Crystal & Space group & observed & Theory & Result \\
\hline
GeOF$_{2}$ & Cmc2$_{1}$, orthorhombic & - & r2SCAN+rVV10 & shear modulus 39 GPa; Young's modulus 97 GPa \\
Pd$_{4}$Ti$_{2}$Ge$_{3}$ & Amm2, orthorhombic & - & DFT-PBE & bulk modulus 148 GPa \\
YbLaCsTe$_{3}$ & Cmcm, orthorhombic & - & DFT-PBE & magnetic moment 0.00 μB per atom \\
vanadium dioxyfluoride & P2$_{1}$/c, monoclinic & - & r2SCAN+rVV10 & formation energy -2.62 eV per atom \\
HZO & P2$_{1}$, monoclinic & - & DFT (r2SCAN) & formation energy -3.75 eV per atom \\
V$_{2}$NaO$_{4}$ & P2$_{1}$/m, monoclinic & - & DFT (r2SCAN) & largest atomic moment 1.18 μB; magnetisation 0.42 T; lead of parallel spins over the best other order 4 meV per magnetic atom \\
NiCa$_{2}$Sr$_{2}$O$_{5}$ & C2/m, monoclinic & - & r2SCAN+U & calculated band gap 3.39 eV \\
CuPb$_{2}$O$_{2}$Br & C2/m, monoclinic & - & r2SCAN+rVV10 & magnetic moment 0.00 μB per atom \\
HgMg$_{3}$Li$_{4}$ & R3m, rhombohedral & - & DFT (r2SCAN) & formation energy -0.15 eV per atom \\
Li$_{5}$O$_{4}$ & C2/m, monoclinic & - & r2SCAN+rVV10 & calculated band gap 0.63 eV \\
YAgTe$_{2}$ & P$\bar{4}$2$_{1}$m, tetragonal & density 6.45 g/cm³ (tetragonal, AgGdTe2 type, X-ray) & hybrid DFT (HSE06) & calculated least direct gap 1.52 eV; density 6.29 g/cm³; energy above competing phases -16 meV/atom \\
SrLiSb & Pnma, orthorhombic & - & hybrid DFT (HSE06) & calculated band gap 1.16 eV \\